compound & case & method & remark & result \\
\hline
reaction Ti(CH3CH(CH3)O)* + H* → Ti* + CH3CH(CH3)OH* on Al-terminated Al3Ti(110) & - & harmonic transition-state theory on r2SCAN+rVV10//rev-vdW-DF2 & the same calculation in rev-vdW-DF2 missed its lab check on barriers; only an estimate, as no saddle converged & common logarithm of the rate constant of the forward reaction in s⁻¹ per site, at 200 °C and unit coverages -11.2; common logarithm of the rate constant of the forward reaction in s⁻¹ per site, at 300 °C and unit coverages -7.0; common logarithm of the rate constant of the forward reaction in s⁻¹ per site, at 400 °C and unit coverages -4.0; common logarithm of the rate constant of the back reaction in s⁻¹ per site, at 300 °C and unit coverages 7.6 \\
*MoO$_2$(HCl)NCl → *MoO$_2$NCl + *HCl on β-Mo$_2$N(001) (Mo/N-terminated) & - & harmonic transition-state theory on RPBE//rev-vdW-DF2 & only an estimate, as no saddle converged & log10 k$_{fwd}$ (s⁻¹) at 200 °C 11.1; log10 k$_{fwd}$ (s⁻¹) at 300 °C 11.2; log10 k$_{fwd}$ (s⁻¹) at 400 °C 11.3; common logarithm of the rate constant of the back reaction in s⁻¹ per site, at 300 °C and unit coverages 11.1 \\
the reaction CHCHO* → CHCO* + H* on Cu(111) & - & harmonic transition-state theory on r2SCAN+rVV10//rev-vdW-DF2 & the same calculation in rev-vdW-DF2 missed its lab check on barriers & log10 k$_{fwd}$ (s⁻¹) at 200 °C 4.2; log10 k$_{fwd}$ (s⁻¹) at 300 °C 5.9; log10 k$_{fwd}$ (s⁻¹) at 400 °C 7.1; common logarithm of the rate constant of the back reaction in s⁻¹ per site, at 300 °C and unit coverages 5.8 \\
SiFI3* -> SiI3* + F* on IrSi(011) with Si termination, in the b < a < c setting & - & harmonic transition-state theory on RPBE//rev-vdW-DF2 & the path may rise further; only an estimate, as no saddle converged; the reactant is unbound in this method, so this means little & log10 k$_{fwd}$ (s⁻¹) at 200 °C 8.4; log10 k$_{fwd}$ (s⁻¹) at 300 °C 9.2; log10 k$_{fwd}$ (s⁻¹) at 400 °C 9.8 \\
reaction Al(acac)(CH3)2* → Al(acac)(CH3)* + CH3* on Rh(211) & acac: acetylacetonate & harmonic transition-state theory on RPBE//rev-vdW-DF2 & an earlier saddle may be higher; the reactant is unbound in this method, so this means little & log10 k$_{fwd}$ (s⁻¹) at 200 °C 12.4; log10 k$_{fwd}$ (s⁻¹) at 300 °C 12.4; log10 k$_{fwd}$ (s⁻¹) at 400 °C 12.4 \\
reaction W((CH3)3CN)(N(CH3)2)2* → W(N(CH3)2)2* + (CH3)3CN* on Si-terminated tetragonal WSi2(112) & - & harmonic transition-state theory on r2SCAN+rVV10//rev-vdW-DF2 & the same calculation in rev-vdW-DF2 missed its lab check on barriers & log10 k$_{fwd}$ (s⁻¹) at 200 °C 0.1; log10 k$_{fwd}$ (s⁻¹) at 300 °C 2.4; log10 k$_{fwd}$ (s⁻¹) at 400 °C 3.9; common logarithm of the rate constant of the back reaction in s⁻¹ per site, at 300 °C and unit coverages -0.6 \\
Ta(NH$_3$)I$_2$(ads) → Ta(NH$_2$)I$_2$(ads) + H(ads) on ε-TaN(10$\bar{1}$1) (N termination) & - & harmonic transition-state theory on optB88-vdW//rev-vdW-DF2 & the same calculation in rev-vdW-DF2 missed its lab check on barriers; the barrier may be too low, as DFT didn't follow the whole path; the barrier may be far too high, as the path may not begin at the reactant's lowest pose & log10 k$_{fwd}$ (s⁻¹) at 200 °C 1.1; log10 k$_{fwd}$ (s⁻¹) at 300 °C 3.0; log10 k$_{fwd}$ (s⁻¹) at 400 °C 4.3; common logarithm of the rate constant of the back reaction in s⁻¹ per site, at 300 °C and unit coverages -6.9 \\
the reaction (Cp)* → cyclo[CCHCHCHCH]* + H* on Ir(111) & - & harmonic transition-state theory on r2SCAN+rVV10//rev-vdW-DF2 & the same calculation in rev-vdW-DF2 missed its lab check on barriers & log10 k$_{fwd}$ (s⁻¹) at 200 °C 2.8; log10 k$_{fwd}$ (s⁻¹) at 300 °C 4.7; log10 k$_{fwd}$ (s⁻¹) at 400 °C 6.0; common logarithm of the rate constant of the back reaction in s⁻¹ per site, at 300 °C and unit coverages 8.2 \\
N$_2$(ads) → 2 N(ads) on Ru(0001) covered with 9.8 NH nm⁻² & 1.02 nm² cell & harmonic transition-state theory on rev-vdW-DF2 & this method missed its lab check on clean surfaces' barriers; the layer rearranges into a higher form than its reference, and a lower one may exist; the barrier may be too high, as the path starts above the reactants' lowest state & log10 k$_{fwd}$ (s⁻¹) at 200 °C -14.0; log10 k$_{fwd}$ (s⁻¹) at 300 °C -9.5; log10 k$_{fwd}$ (s⁻¹) at 400 °C -6.3 \\
MoCl$_2$* + H* → MoCl* + HCl* step on the (110) surface of Mo & - & harmonic transition-state theory on optB88-vdW//rev-vdW-DF2 & the same calculation in rev-vdW-DF2 missed its lab check on barriers; probably too high; only an estimate, as no saddle converged & common logarithm of the rate constant of the forward reaction in s⁻¹ per site, at 200 °C and unit coverages -17.0; common logarithm of the rate constant of the forward reaction in s⁻¹ per site, at 300 °C and unit coverages -11.2; common logarithm of the rate constant of the forward reaction in s⁻¹ per site, at 400 °C and unit coverages -7.1; common logarithm of the rate constant of the back reaction in s⁻¹ per site, at 300 °C and unit coverages 9.3 \\
SiH$_3$Cl* → SiH$_2$Cl* + H* on the Si/Ti-terminated C54-TiSi$_2$(131) surface (lattice parameters a < b < c) & - & harmonic transition-state theory on rev-vdW-DF2 & this method missed its lab check on barriers; it probably has a faster way to split & log10 k$_{fwd}$ (s⁻¹) at 200 °C 13.0; log10 k$_{fwd}$ (s⁻¹) at 300 °C 13.1; log10 k$_{fwd}$ (s⁻¹) at 400 °C 13.1; common logarithm of the rate constant of the back reaction in s⁻¹ per site, at 300 °C and unit coverages 10.7; log10 of the reactive uptake coefficient per gas-surface collision at T = 300 °C 0.0 \\
reaction Rh(C2H4)* → Rh* + C2H4* on Si-terminated MnP-type RhSi(011) (axes b < a < c) & - & harmonic transition-state theory on rev-vdW-DF2 & this method missed its lab check on barriers & log10 k$_{fwd}$ (s⁻¹) at 200 °C -0.7; log10 k$_{fwd}$ (s⁻¹) at 300 °C 1.5; log10 k$_{fwd}$ (s⁻¹) at 400 °C 3.1; common logarithm of the rate constant of the back reaction in s⁻¹ per site, at 300 °C and unit coverages 7.2 \\
reaction CN* → C* + N* on Mo/Si-terminated tetragonal MoSi2(110) & - & harmonic transition-state theory on r2SCAN+rVV10//rev-vdW-DF2 & the same calculation in rev-vdW-DF2 missed its lab check on barriers & log10 k$_{fwd}$ (s⁻¹) at 200 °C -3.3; log10 k$_{fwd}$ (s⁻¹) at 300 °C -0.5; log10 k$_{fwd}$ (s⁻¹) at 400 °C 1.5; common logarithm of the rate constant of the back reaction in s⁻¹ per site, at 300 °C and unit coverages -14.2 \\
reaction ZrCl4* + H* → ZrCl3* + HCl* on Si-terminated ZrSi2(021) (axes c < a < b) & - & harmonic transition-state theory on RPBE//rev-vdW-DF2 & the saddle is mainly another motion than the bond's breaking & common logarithm of the rate constant of the forward reaction in s⁻¹ per site, at 200 °C and unit coverages 0.7; common logarithm of the rate constant of the forward reaction in s⁻¹ per site, at 300 °C and unit coverages 3.0; common logarithm of the rate constant of the forward reaction in s⁻¹ per site, at 400 °C and unit coverages 4.7; common logarithm of the rate constant of the back reaction in s⁻¹ per site, at 300 °C and unit coverages 11.3 \\
the reaction CCCCC* → CCCC* + C* on Al/Co-terminated CoAl(110) & - & harmonic transition-state theory on RPBE//rev-vdW-DF2 & - & log10 k$_{fwd}$ (s⁻¹) at 200 °C -2.9; log10 k$_{fwd}$ (s⁻¹) at 300 °C -0.1; log10 k$_{fwd}$ (s⁻¹) at 400 °C 1.9; common logarithm of the rate constant of the back reaction in s⁻¹ per site, at 300 °C and unit coverages -1.5 \\
reaction Al(N(CH3)2)2(Cp)* → Al(N(CH3)2)(Cp)* + N(CH3)2* on Al-terminated θ-CuAl2(001) & - & harmonic transition-state theory on r2SCAN+rVV10//rev-vdW-DF2 & the same calculation in rev-vdW-DF2 missed its lab check on barriers & log10 k$_{fwd}$ (s⁻¹) at 200 °C 4.5; log10 k$_{fwd}$ (s⁻¹) at 300 °C 6.1; log10 k$_{fwd}$ (s⁻¹) at 400 °C 7.2; common logarithm of the rate constant of the back reaction in s⁻¹ per site, at 300 °C and unit coverages 4.0; log10 of the reactive uptake coefficient per gas-surface collision at T = 300 °C 0.0 \\
surface reaction TiHI3(ads) + H(ads) → TiI3(ads) + H2(ads) on γ-TiAl(110), Al-terminated & - & harmonic transition-state theory on r2SCAN+rVV10//rev-vdW-DF2 & the same calculation in rev-vdW-DF2 missed its lab check on barriers; the saddle is only one stage's, and another may be higher; a lower path, on which other bonds change too, may exist; DFT didn't follow the whole path; the slab's lower magnetic state isn't used & common logarithm of the rate constant of the forward reaction in s⁻¹ per site, at 200 °C and unit coverages -1.8; common logarithm of the rate constant of the forward reaction in s⁻¹ per site, at 300 °C and unit coverages 0.9; common logarithm of the rate constant of the forward reaction in s⁻¹ per site, at 400 °C and unit coverages 2.8; common logarithm of the rate constant of the back reaction in s⁻¹ per site, at 300 °C and unit coverages 7.1 \\
TaHBr$_4$(ads) → TaBr$_4$(ads) + H(ads) on Al-terminated Al$_3$Ta(110) & - & harmonic transition-state theory on r2SCAN+rVV10//rev-vdW-DF2 & the same calculation in rev-vdW-DF2 missed its lab check on barriers & log10 k$_{fwd}$ (s⁻¹) at 200 °C 7.5; log10 k$_{fwd}$ (s⁻¹) at 300 °C 8.5; log10 k$_{fwd}$ (s⁻¹) at 400 °C 9.1; common logarithm of the rate constant of the back reaction in s⁻¹ per site, at 300 °C and unit coverages 8.5 \\
reaction BN(C(CH3)(NCH(CH3)2))(CH(CH3)2)* → iPr-amd* + B* on Co(0001) & iPr-amd: N,N'-diisopropylacetamidinate & harmonic transition-state theory on rev-vdW-DF2 & this method missed its lab check on barriers & log10 k$_{fwd}$ (s⁻¹) at 200 °C -4.6; log10 k$_{fwd}$ (s⁻¹) at 300 °C -1.6; log10 k$_{fwd}$ (s⁻¹) at 400 °C 0.6; common logarithm of the rate constant of the back reaction in s⁻¹ per site, at 300 °C and unit coverages 9.1 \\
Ti(NH)I(ads) → TiI(ads) + NH(ads) on mixed-terminated (N/Ti) TiN(100) & - & harmonic transition-state theory on optB88-vdW//rev-vdW-DF2 & the same calculation in rev-vdW-DF2 missed its lab check on barriers & log10 k$_{fwd}$ (s⁻¹) at 200 °C -14.2; log10 k$_{fwd}$ (s⁻¹) at 300 °C -9.5; log10 k$_{fwd}$ (s⁻¹) at 400 °C -6.2; common logarithm of the rate constant of the back reaction in s⁻¹ per site, at 300 °C and unit coverages 10.7 \\
iodine transfer from ScI$_3$* to the Sc/Si-terminated ScSi(010) surface (c < a < b axis convention) to give ScI$_2$* and I* & - & harmonic transition-state theory on optB88-vdW//rev-vdW-DF2 & the same calculation in rev-vdW-DF2 missed its lab check on barriers & log10 k$_{fwd}$ (s⁻¹) at 200 °C 4.9; log10 k$_{fwd}$ (s⁻¹) at 300 °C 6.2; log10 k$_{fwd}$ (s⁻¹) at 400 °C 7.2; log10 of the reactive uptake coefficient per gas-surface collision at T = 300 °C 0.0 \\
CNC(CH3)(O)NC(ads) → CH3C(O)NC(ads) + CN(ads) on Ni(111) & - & harmonic transition-state theory on RPBE//rev-vdW-DF2 & - & log10 k$_{fwd}$ (s⁻¹) at 200 °C 13.0; log10 k$_{fwd}$ (s⁻¹) at 300 °C 13.1; log10 k$_{fwd}$ (s⁻¹) at 400 °C 13.1; common logarithm of the rate constant of the back reaction in s⁻¹ per site, at 300 °C and unit coverages 4.6 \\
elementary step SiCl$_3$OC(CH$_3$)(CHC(CH$_3$)(O))* → SiCl$_2$OC(CH$_3$)(CHC(CH$_3$)(O))* + Cl* over the Co/Si-terminated CoSi(100) slab & - & harmonic transition-state theory on rev-vdW-DF2 & this method missed its lab check on barriers; a lower, chelated state may have been missed & log10 k$_{fwd}$ (s⁻¹) at 200 °C 5.8; log10 k$_{fwd}$ (s⁻¹) at 300 °C 7.0; log10 k$_{fwd}$ (s⁻¹) at 400 °C 7.9 \\
the reaction Si2H6* → 2 SiH3* on Si-terminated TaSi2(10-12) & - & harmonic transition-state theory on rev-vdW-DF2 & this method missed its lab check on barriers; an adsorbate has partly split; it probably has a faster way to split; no saddle, as the path falls straight to the products & log10 k$_{fwd}$ (s⁻¹) at 200 °C 11.0; log10 k$_{fwd}$ (s⁻¹) at 300 °C 11.3; log10 k$_{fwd}$ (s⁻¹) at 400 °C 11.4 \\